When AgAu2O4 (No. 88) is calculated with r2SCAN meta-GGA, the bulk over shear modulus is 2.50, the longitudinal sound speed is 4.02 km/s, the transverse sound speed is 2.05 km/s, the mean sound speed is 2.30 km/s, the Debye temperature is 292 K and the minimum lattice thermal conductivity is 0.82 W/(m K). When Sc4NiPt3 (No. 47) is calculated with r2SCAN meta-GGA (remark: metallic, and in good metals electrons carry most of the heat), the bulk over shear modulus is 3.06, the longitudinal sound speed is 4.52 km/s, the transverse sound speed is 2.16 km/s, the mean sound speed is 2.43 km/s, the Debye temperature is 280 K and the minimum lattice thermal conductivity is 0.74 W/(m K).